Within rigid-ion Morse (force field), Ba2TiSnO6 (P4mm) (-2% biaxial strain in the (001) plane) (remark: doubtful) is found to have an energy relative to the unstrained cell of 9.400 meV/atom and a mean in-plane stress, positive in tension of -5.817 GPa. alpha-cristobalite-like CO₂ (at p = 4 GPa) was studied in DFT-PBEsol (remark: doubtful), where its calculated band gap equals 6.59 eV. Li4AgInSn2 (R-3m) was studied in DFT-PBE, where its density of states within about 0.2 eV of the Fermi level equals 0.334 states/eV per atom. Within HSE06@PBE, InGaAlP₃ (P3m1) is found to have a calculated band gap of 1.77 eV. Within DFT (r2SCAN), Ni₆Ge₂P (P6̄2m) (biaxial ε∥ = +2%, (0001) plane) is found to have a density of states within about 0.2 eV of the Fermi level of 0.211 states/eV per atom. HfZrB₂ (P4/mmm) was studied in SevenNet-0 (machine-learned potential), where its bulk modulus equals 157 GPa. Rb (Im3̄m) was studied in AM05, where its bulk modulus equals 3 GPa. As measured, it has a bulk modulus of 2.5 GPa (bcc). Within PET-OMat-S (machine-learned potential), SnGeO₄ (Pmn2₁) (biaxial ε∥ = -1%, (010) plane) is found to have an energy relative to the unstrained cell of 2.265 meV/atom and a mean in-plane stress, positive in tension of -3.198 GPa. Ge3Se2O4 (C2) was studied in DFT-PBE, where its mean electron mass equals 0.32 electron masses. VO₂ (P2₁/c) (at the lattice parameters of HfO₂) was studied in DFT-PBE, where its density of states within about 0.4 eV of the Fermi level equals 0.428 states/eV per atom, its spin polarisation near the Fermi level equals 91.39 % and its largest spin moment on one atom equals 1.028 μB. Within DFT-PBE, Ta₃VO₈ (P2/m) (biaxially strained by +2% in the (001) plane, cell otherwise fixed) is found to have a calculated band gap of 0.00 eV. Within DFT (r2SCAN), Al₄Sb₃P (P4̄3m) is found to have a bulk modulus of 63 GPa. Cu3Au-type PtCu₃ was studied in DFT (r2SCAN), where its density of states within about 0.2 eV of the Fermi level equals 0.405 states/eV per atom, its mean Fermi velocity equals 6.410 10⁵ m/s, its shear modulus (Hill average) equals 61.79 GPa, its Young's modulus (Hill average) equals 167.3 GPa, its elastic constant C11 equals 236.4 GPa and its elastic constant C12 equals 168.7 GPa. Nb2CN (C2/m) (+1.5% uniaxial strain along [100]) was studied in PET-MAD-S 1.6 (machine-learned potential), where its volume equals 11.3 Å³ per atom. Within DFT-PBEsol, Ga₇AlP₃As₅ (Pm) is found to have a lattice constant a of 6.831 Å, a lattice constant b of 3.946 Å, a lattice constant c of 13.08 Å, a density of 4.700 g/cm³, a mean distance to the nearest neighbour of 2.392 Å and a β of the conventional cell of 100.1 °. FeCo₂NiB₄ (Pm) (uniaxial [010] strain of +2%) was studied in PET-OMat-S (machine-learned potential), where its volume equals 7.9 Å³ per atom. ZrTi₃O₈ (C222) (uniaxial [001] strain of -2.4%) was studied in DFT-PBE, where its longest distance from Ti to its first shell of neighbours equals 2.094 Å and its mean transverse strain equals 1.025 %. Within PET-OMat-S (machine-learned potential), Eu₂CoAg (P4/mmm) (remark: without LO-TO splitting) is found to have a top optical phonon of 126 cm⁻¹. HfNbCr₂Mo₄ (P4/mmm) was studied in DFT (r2SCAN) (remark: doubtful: the average over energy may be far from the value at the Fermi level itself, and can even change the other way), where its density of states within about 0.2 eV of the Fermi level equals 0.683 states/eV per atom. La₂ScFeO₆ (R3̄) was studied in DFT-PBE (remark: doubtful: it includes the strain energy of another functional's geometry), where its energy of formation equals -2.91 eV per atom. Within GLLB-SC, GeSiN2O (P21) is found to have a calculated band gap of 6.14 eV. Within rev-vdW-DF2, CuSn₃O₄ (P4mm) (biaxial ε∥ = +3%, (100) plane) is found to have a density of states within about 0.2 eV of the Fermi level of 0.223 states/eV per atom and a mean in-plane stress, positive in tension of 1.516 GPa. Within DFT (r2SCAN), TaSi₅C₃Ge₃ (Pm) (remark: doubtful: it includes the strain energy of another functional's geometry) is found to have an energy of formation of 0.32 eV per atom. FeCoB₂ (P2₁/m) (biaxial ε∥ = +2.4%, (010) plane) was studied in DFT-PBEsol, where its largest spin moment on one atom equals 0.973 μB and its mean in-plane stress, positive in tension equals 9.232 GPa. Within DFT (r2SCAN), Mo2RhPt (Pmm2) (+1.6% biaxial strain in the (100) plane) is found to have a calculated band gap of 0.00 eV. LaScTa₂S₈ (Cm) was studied in HSE06+D3(BJ), where its calculated smallest direct gap equals 1.695 eV. ZnMnSeTe (R3̄m) (at the lattice parameters of CdMnSeTe) was studied in DFT-PBE (remark: doubtful: it relaxed to a cell whose proportions differ from the given one's by over 8%), where its net moment equals 1.22 μB per atom. PbSnSSe (P2/m) was studied in DFT-PBEsol, where its volume equals 26.0 Å³ per atom. TiMoN2 (P-6m2) was studied in DFT-PBEsol, where its volume equals 9.6 Å³ per atom. Within DFT-PBEsol, PtNiSi2 (Pmc21) (at 10 GPa) is found to have a lowest optical phonon at the zone centre (negative if imaginary) of 90.16 cm⁻¹. Within rev-vdW-DF2, GeTiO₃ (R3̄) (biaxial ε∥ = -1%, (0001) plane) is found to have a volume of 14.0 Å³ per atom. Within DFT-PBE, fluorite-type PtGa2 (Fm-3m) is found to have a bulk modulus of 110 GPa.